| formula | space group | method | computed least direct gap slope with log volume [eV] | hydrostatic bulk modulus [GPa] |
|---|---|---|---|---|
| P2Se2O9 | Cc | r2SCAN | -4.69 | 59.2 |